Computed values

[TASK] ordered Si0.5Ge2.5N4 (space group Pm), neutral point defect Si_Ge (site 2 of 5), 28-atom cell: calculated largest gap near EF = 3.881 eV, calculated occupied-unoccupied gap = 3.881 eV